First-principles data

bare Rh(111) slab, inhibitor layer of butanethiol (bound by BuSH → C4H9S* + ½ H2), 0.99 nm² supercell, coverage of 1.0 molecules/nm²
functional: r2SCAN+rVV10
average sulfur–rhodium distance for the bonds that attach the adsorbate to the surface: 2.27 Å
average Bader charge on each molecule's largest adsorbed fragment: -0.10 e
dipole moment change per cell with respect to the uninhibited surface (positive end outward = positive): 0.55 e Å